Computed values

MACE-MPA-0+D3(BJ) (machine-learned potential) run on MoS2, two-dimensional structure, strained +4% along both in-plane axes (remark: without LO-TO splitting) finished: maximum zone-center phonon frequency (no LO-TO splitting) = 421 cm⁻¹